DFT results

Calculations on CuP15 (copper phosphide) (P-1, no. 2) (spin polarisation off) with DFT-r2SCAN yield a theoretical density of 2.49 g/cm³ and a cohesive energy of 3.47 eV atom⁻¹.
Calculations on KNbW6S14 (potassium niobium tungsten sulfide) (P-6, no. 174) with DFT-HSE06 yield a theoretical band gap E_g of 2.2 eV.
With DFT-r2SCAN, we obtain for Ti4O5 (titanium oxide) (I4/m, no. 87) a theoretical density of 5.00 g/cm³, a cohesive energy of 6.61 eV atom⁻¹ and a DOS at E_F of 0.391 per eV per atom.
Calculations on Be2GaPN4 (I-4) with DFT-HSE06 yield a theoretical band gap E_g of 5.2 eV.
Calculations on Zr11TiSn6 intermetallic (P-31m, no. 162) with DFT-r2SCAN yield a cell volume per atom of 22 Å³ per atom.
Calculations on gallium(II) telluride (GaTe) (R-3m, no. 166) with r2SCAN+rVV10 yield a theoretical density of 5.39 g/cm³, a decomposition energy (negative if stable) of 6 meV atom⁻¹ and a cohesive energy of 3.18 eV atom⁻¹. Measurements on GaTe (monoclinic, C2/m) find a density of 5.44 g/cm³.
With r2SCAN+rVV10, we obtain for Zn2Ca6As2Se5 (R-3m, no. 166) a compression modulus of 58 GPa.
Calculations on ordered BeTe0.25Se0.75 (I-42m, no. 121) with DFT-r2SCAN yield a theoretical density of 4.50 g/cm³, a decomposition energy (negative if stable) of 27 meV atom⁻¹ and a cohesive energy of 3.92 eV atom⁻¹.
With DFT-r2SCAN, we obtain for a neutral vacancy on the Nb sublattice in niobium-germanium (Nb3Ge) (P4_2/n, no. 86) a change in total supercell magnetisation on introducing a vacancy of 0.00 μ_B.
Calculations on FeCo2Si6 (iron cobalt silicide) (P-3m1, no. 164) with DFT-r2SCAN yield an enthalpy of formation of -0.3 eV atom⁻¹.
With DFT-PBEsol, we obtain for Ba2Y2C5N10 (C2/m, no. 12) a theoretical band gap E_g of 2.2 eV.
With DFT-r2SCAN, we obtain for the (100) surface of UZr3C4 (uranium zirconium carbide) (I4/mmm, no. 139) a ΔE_ads of undissociated NH3 at the r²SCAN level of -0.88 eV.
Calculations on Sc8C3O5 (P4_132, no. 213) with DFT-r2SCAN yield a cell volume per atom of 12 Å³ per atom.
With BEEF-vdW against the same mixture relaxed again, we obtain for ZrNb2C3 (zirconium niobium carbide) (C2/m, no. 12) (compare: mixture) a reaction energy for formation from competing phases with the BEEF-vdW functional of 17 meV atom⁻¹.
Calculations on NaBC (P6_3/mmc, no. 194) with DFT-HSE06 yield a theoretical band gap E_g of 1.8 eV.
Calculations on TiCd3 intermetallic (P-6m2, no. 187) with r2SCAN+rVV10 yield an enthalpy of formation of 0.0 eV atom⁻¹.
Calculations on alpha-magnesium sesquicarbide with r2SCAN+rVV10 yield an enthalpy of formation of 0.1 eV atom⁻¹. Measurements on Mg2C3 (Pnnm) find a formation enthalpy of 80 kJ/mol (298 K).
With evGW0 from r2SCAN, we obtain for chalcopyrite ZGP (I-42d, no. 122) a minimum vertical QP gap in eigenvalue-only self-consistent GW with fixed W (evGW0) of 2.19 eV. As measured, it has a smallest direct gap of 2.39 eV (300 K, reflectance spectra).
Calculations on Mo9S26 (molybdenum sulfide) (Cm, no. 8) with r2SCAN+rVV10 yield a theoretical smallest direct gap of 1.40 eV.
With DFT-r2SCAN, we obtain for La16MnIr15O48 (lanthanum manganese iridium oxide) (P-1, no. 2) a compression modulus of 199 GPa.
Calculations on ScAgAl3 intermetallic (Cmmm, no. 65) with DFT-r2SCAN yield a cell volume per atom of 17 Å³ per atom.
Calculations on NH4InSeS (I2_12_12_1, no. 24) with r2SCAN+rVV10 yield a cell volume per atom of 16 Å³ per atom.
With DFT-HSE06, we obtain for Cu3PSe2S2 (Pmn21) a theoretical band gap E_g of 1.8 eV.
Calculations on Ca15BeO16 (calcium beryllium oxide) (F-43m, no. 216) with r2SCAN0 yield a theoretical band gap E_g of 6.7 eV.
With DFT-r2SCAN, we obtain for MgHfPtZn intermetallic (F-43m, no. 216) an enthalpy of formation of -0.6 eV atom⁻¹.
With DFT-HSE06, we obtain for dreyerite (BVO) an enthalpy of formation of -2.0 eV atom⁻¹.
Calculations on Dy5MoB6O18 (P-3, no. 147) with DFT-r2SCAN yield a theoretical density of 6.05 g/cm³.
Calculations on GeSi2N4 (Pm, no. 6) with DFT-r2SCAN yield a cell volume per atom of 11 Å³ per atom.
With DFT-r2SCAN, we obtain for a neutral vacancy on the Zn sublattice in In2ZnSiAs4 (I-4, no. 82) (μ_Zn at the Zn-rich limit) an E_f of 2.5 eV.
With DFT-r2SCAN, we obtain for Ba2InTaO6 (Fm-3m) an enthalpy of formation of -3.0 eV atom⁻¹.
With DFT-r2SCAN, we obtain for BeGeN2 (I-42d) a theoretical density of 4.95 g/cm³, a decomposition energy (negative if stable) of 6 meV atom⁻¹ and a cohesive energy of 5.07 eV atom⁻¹.
With DFT-r2SCAN, we obtain for the (102) surface of FeB-type PtY (Pnma, no. 62) a work function Φ of 3.3 eV.